Calculated properties

We ran r²SCAN+U on V2Si2O7 in P-1, No. 2 and found that its elastic stiffness C24 is 31.5 GPa, its elastic stiffness C25 is -1.8 GPa, its elastic stiffness C26 is 26.7 GPa, its elastic stiffness C34 is 10.3 GPa, its elastic stiffness C35 is 27.7 GPa and its elastic stiffness C36 is -0.5 GPa.

When Hf2PdSi2 (hafnium palladium silicide) in Immm, No. 71 is calculated with r²SCAN, the interband ε2 at 3 eV is 12 and the interband ε2 at 5 eV is 9.8.